Calculated properties

- AuSiF6 in P-1, #2: r2SCAN meta-GGA electron effective mass m_n* (density of states) 40 m_e, effective conduction band density of states (300 K) 6.4e+21 cm^-3, ΔE to next CB (same spin) 2.33 eV, hole DOS effective mass 31 m_e, effective valence band density of states (300 K) 4.3e+21 cm^-3, VB1–VB2 splitting in the spin channel of the VBM 0.33 eV
- Rb3FeF6 in Fm-3m: r2SCAN+U electron effective mass m_n* (density of states) 46 m_e, effective conduction band density of states (300 K) 7.7e+21 cm^-3, ΔE to next CB (same spin) 0.00 eV, hole DOS effective mass 42 m_e, effective valence band density of states (300 K) 6.8e+21 cm^-3, VB1–VB2 splitting in the spin channel of the VBM 0.00 eV
- C18H26CuN4O8S2 in P-1, #2: r2SCAN+rVV10 electron effective mass m_n* (density of states) 9.7 m_e, effective conduction band density of states (300 K) 7.6e+20 cm^-3, ΔE to next CB (same spin) 2.05 eV, separation between the spin-up and spin-down conduction band minima 2.07 eV, effective mass (holes) 3.0 m_e, hole DOS effective mass 2.7 m_e
- C12H11N3OS in P-1, #2: r2SCAN+rVV10 electron effective mass m_n* (density of states) 4.4 m_e, effective conduction band density of states (300 K) 2.3e+20 cm^-3, energy of the next conduction band above the lowest one 0.01 eV, effective mass (holes) 23 m_e, hole DOS effective mass 11 m_e, effective valence band density of states (300 K) 8.7e+20 cm^-3
- BaMo3O10 in P21/c: r2SCAN meta-GGA electron effective mass m_n* (density of states) 2.8 m_e, effective conduction band density of states (300 K) 1.2e+20 cm^-3, energy of the next conduction band above the lowest one 0.00 eV, effective mass (holes) 15 m_e, hole DOS effective mass 12 m_e, effective valence band density of states (300 K) 1.1e+21 cm^-3
- HfNp3K3S8 in R-3m, #166: r2SCAN+rVV10 electron effective mass m_n* (density of states) 0.30 m_e, effective conduction band density of states (300 K) 4e+18 cm^-3, ΔE to next CB (same spin) 0.31 eV, separation between the spin-up and spin-down conduction band minima 0.42 eV, effective mass (holes) 1.1 m_e, hole DOS effective mass 1.7 m_e
- TlKO2 in R-3m, #166: r2SCAN meta-GGA electron effective mass m_n* (density of states) 0.33 m_e, effective conduction band density of states (300 K) 4.7e+18 cm^-3, energy of the next conduction band above the lowest one 4.41 eV, effective mass (holes) 2.0 m_e, hole DOS effective mass 7.4 m_e, effective valence band density of states (300 K) 5e+20 cm^-3
- BaAcO2Br in I4mm: r2SCAN+rVV10 electron effective mass m_n* (density of states) 0.53 m_e, effective conduction band density of states (300 K) 9.6e+18 cm^-3, energy of the next conduction band above the lowest one 1.44 eV, effective mass (holes) 2.4 m_e, hole DOS effective mass 9.6 m_e, effective valence band density of states (300 K) 7.4e+20 cm^-3
- C13H9NO3 in P-1, #2: r2SCAN+rVV10 electron effective mass m_n* (density of states) 9.8 m_e, effective conduction band density of states (300 K) 7.7e+20 cm^-3, energy of the next conduction band above the lowest one 0.21 eV, effective mass (holes) 11 m_e, hole DOS effective mass 12 m_e, effective valence band density of states (300 K) 1.1e+21 cm^-3
- C6H3KN8O9 in P-1, #2: r2SCAN+rVV10 electron effective mass m_n* (density of states) 7.2 m_e, effective conduction band density of states (300 K) 4.9e+20 cm^-3, energy of the next conduction band above the lowest one 0.01 eV, effective mass (holes) 8.7 m_e, hole DOS effective mass 9.4 m_e, effective valence band density of states (300 K) 7.3e+20 cm^-3
- Mg3Yb4H14 in P-62m, #189: r2SCAN meta-GGA electron effective mass m_n* (density of states) 3.0 m_e, effective conduction band density of states (300 K) 1.3e+20 cm^-3, energy of the next conduction band above the lowest one 0.00 eV, splitting of the top two valence bands 0.00 eV
- NpThCa2N4 in P2/m, #10: r2SCAN meta-GGA electron effective mass m_n* (density of states) 0.68 m_e, effective conduction band density of states (300 K) 1.4e+19 cm^-3, ΔE to next CB (same spin) 0.00 eV, effective mass (holes) 0.81 m_e, hole DOS effective mass 1.4 m_e, effective valence band density of states (300 K) 4.1e+19 cm^-3
- Ag2PtCl6 (silver chloroplatinate) in R-3, #148: r2SCAN+rVV10 electron effective mass m_n* (density of states) 5.5 m_e, effective conduction band density of states (300 K) 3.2e+20 cm^-3, energy of the next conduction band above the lowest one 0.21 eV, effective mass (holes) 4.1 m_e, hole DOS effective mass 11 m_e, effective valence band density of states (300 K) 9.5e+20 cm^-3
- horváthite-(Y) (NaYCO3F2): r2SCAN meta-GGA electron effective mass m_n* (density of states) 7.0 m_e, effective conduction band density of states (300 K) 4.6e+20 cm^-3, energy of the next conduction band above the lowest one 0.00 eV, effective mass (holes) 4.9 m_e, hole DOS effective mass 16 m_e, effective valence band density of states (300 K) 1.6e+21 cm^-3
- Ni5(Se2O5)2(HSeO3)2Cl4 in C2/c: r2SCAN+U electron effective mass m_n* (density of states) 2.7 m_e, effective conduction band density of states (300 K) 1.1e+20 cm^-3, ΔE to next CB (same spin) 0.00 eV, separation between the spin-up and spin-down conduction band minima 0.12 eV, effective mass (holes) 7.4 m_e, hole DOS effective mass 4.8 m_e
- LuAgP2S6 in P-31c: r2SCAN+rVV10 electron effective mass m_n* (density of states) 5.3 m_e, effective conduction band density of states (300 K) 3.1e+20 cm^-3, energy of the next conduction band above the lowest one 0.00 eV, effective mass (holes) 3.1 m_e, hole DOS effective mass 7.7 m_e, effective valence band density of states (300 K) 5.3e+20 cm^-3
- Cu2WSe4 in I-42m: r2SCAN+rVV10 electron effective mass m_n* (density of states) 2.3 m_e, effective conduction band density of states (300 K) 8.7e+19 cm^-3, energy of the next conduction band above the lowest one 0.00 eV, effective mass (holes) 1.0 m_e, hole DOS effective mass 2.1 m_e, effective valence band density of states (300 K) 7.8e+19 cm^-3
- C4H3N3O in Pna2_1, #33: r2SCAN+rVV10 electron effective mass m_n* (density of states) 11 m_e, effective conduction band density of states (300 K) 9.1e+20 cm^-3, energy of the next conduction band above the lowest one 0.00 eV, effective mass (holes) 7.8 m_e, hole DOS effective mass 16 m_e, effective valence band density of states (300 K) 1.6e+21 cm^-3
- HfSc2Ag2S6 in P-31m, #162: r2SCAN meta-GGA electron effective mass m_n* (density of states) 1.5 m_e, effective conduction band density of states (300 K) 4.8e+19 cm^-3, energy of the next conduction band above the lowest one 0.28 eV, effective mass (holes) 0.58 m_e, hole DOS effective mass 2.4 m_e, effective valence band density of states (300 K) 9.3e+19 cm^-3
- BeYKF6 in P2_1/m, #11: r2SCAN meta-GGA electron effective mass m_n* (density of states) 0.81 m_e, effective conduction band density of states (300 K) 1.8e+19 cm^-3, energy of the next conduction band above the lowest one 0.38 eV, effective mass (holes) 9.0 m_e, hole DOS effective mass 7.4 m_e, effective valence band density of states (300 K) 5e+20 cm^-3
- Zr2HgI4 in C2/m, #12: r2SCAN+rVV10 electron effective mass m_n* (density of states) 1.9 m_e, effective conduction band density of states (300 K) 6.4e+19 cm^-3, energy of the next conduction band above the lowest one 0.87 eV, effective mass (holes) 0.93 m_e, hole DOS effective mass 1.4 m_e, effective valence band density of states (300 K) 4.2e+19 cm^-3
- Na2RhTeO6 in R3: r2SCAN meta-GGA electron effective mass m_n* (density of states) 22 m_e, effective conduction band density of states (300 K) 2.5e+21 cm^-3, ΔE to next CB (same spin) 0.01 eV, effective mass (holes) 40 m_e, hole DOS effective mass 18 m_e, effective valence band density of states (300 K) 1.9e+21 cm^-3
- Pd3NbMg2Sb3 in Cc, #9: r2SCAN meta-GGA electron effective mass m_n* (density of states) 3.2 m_e, effective conduction band density of states (300 K) 1.4e+20 cm^-3, energy of the next conduction band above the lowest one 0.00 eV, effective mass (holes) 0.75 m_e, hole DOS effective mass 1.0 m_e, effective valence band density of states (300 K) 2.6e+19 cm^-3
- C6H6N2O3 in P-1: r2SCAN+rVV10 electron effective mass m_n* (density of states) 7.2 m_e, effective conduction band density of states (300 K) 4.8e+20 cm^-3, energy of the next conduction band above the lowest one 0.28 eV, effective mass (holes) 18 m_e, hole DOS effective mass 15 m_e, effective valence band density of states (300 K) 1.4e+21 cm^-3